r2SCAN meta-GGA predicts that an ordered alloy with Ga substituting for 1 of 16 Si atoms in Si in Fd3̄m (neutral Si15Ga cell of symmetry F-43m) (remark: good to about 1 Å³) has a volume change per Ga atom relative to the pure host of 2.9 Å^3.